Cs2LiCrH6 (space group P-3m1) / r²SCAN / shortest Cr–H bond length 1.75 angstrom / shortest Li–H bond length 1.99 angstrom / shortest Cs–H bond length 3.17 angstrom
KScGeSe3 (space group P21/m) / r2SCAN+rVV10 / shortest Ge–Se bond length 2.44 angstrom / shortest Sc–Se bond length 2.66 angstrom / shortest K–Se bond length 3.26 angstrom
CaLaCo2 (space group Amm2) / r²SCAN / minimum Co–Co interatomic distance 2.25 angstrom / shortest La–Co bond length 2.96 angstrom / shortest Ca–Co bond length 2.99 angstrom
Ni8Si (space group I4/mmm) / r²SCAN / minimum Ni–Ni interatomic distance 2.42 angstrom / shortest Ni–Si bond length 2.44 angstrom
Hf2NiPt9 (space group P4/mmm) / r²SCAN / shortest Ni–Pt bond length 2.76 angstrom / minimum Pt–Pt interatomic distance 2.76 angstrom / shortest Hf–Pt bond length 2.78 angstrom
Rb2TlMn2F7 (space group I4/mmm) / r2SCAN+U / shortest Mn–F bond length 2.10 angstrom / shortest Rb–F bond length 2.79 angstrom / shortest Tl–F bond length 3.00 angstrom
CsNaCd3O4 (space group Cm) / r²SCAN / shortest Cd–O bond length 2.11 angstrom / shortest Na–O bond length 2.26 angstrom / shortest Cs–O bond length 3.19 angstrom
LiCl2F8 (space group C2/c) / r2SCAN+rVV10 / shortest Cl–F bond length 1.68 angstrom / shortest Li–F bond length 1.97 angstrom
CsPF6 (space group R-3) / r²SCAN / shortest P–F bond length 1.62 angstrom / shortest Cs–F bond length 3.13 angstrom
Na2PbSnS4 (space group Pmn21) / r2SCAN+rVV10 / shortest Sn–S bond length 2.39 angstrom / shortest Pb–S bond length 2.63 angstrom / shortest Na–S bond length 2.73 angstrom
BiSn3S6 (space group P21/m) / r2SCAN+rVV10 / shortest Sn–S bond length 2.53 angstrom / shortest Bi–S bond length 2.68 angstrom
Cu4AgAl3 (space group Pmma) / r²SCAN / shortest Cu–Al bond length 2.54 angstrom / shortest Cu–Ag bond length 2.66 angstrom
SrMnZr2N4 (space group Cmcm) / r²SCAN / shortest Mn–N bond length 1.95 angstrom / shortest Zr–N bond length 2.12 angstrom / shortest Sr–N bond length 2.58 angstrom
C18H14F4I2N2S2 (space group P-1) / r2SCAN+rVV10 / shortest C–H bond length 1.08 angstrom / shortest C–N bond length 1.30 angstrom / shortest C–F bond length 1.35 angstrom / minimum C–C interatomic distance 1.38 angstrom / shortest C–S bond length 1.73 angstrom / shortest C–I bond length 2.19 angstrom
Li8AmO6 (space group R-3) / r²SCAN / shortest Li–O bond length 1.88 angstrom / shortest Am–O bond length 2.24 angstrom
Rb2NpSbTe4 (space group P2/m) / r2SCAN+rVV10 / shortest Sb–Te bond length 3.12 angstrom / shortest Np–Te bond length 3.16 angstrom / shortest Rb–Te bond length 3.61 angstrom